Calculated properties

Formula, System, Theory, Remark, Desorption energy (E_des) of the etch product [eV]
InF3(01-12), "reaction InH* + 2 F* → In vacancy + InHF2(g) at a top In atom (originally bonded to 6 F), 1.17 nm² cell", ωB97M-V//r²SCAN+rVV10, not checked against measurements; a state may be metastable, 3.59